zirconium titanium oxide (ZrTi3O8) (P2, No. 3)
functional: r2SCAN
E_form: -3.4 eV atom⁻¹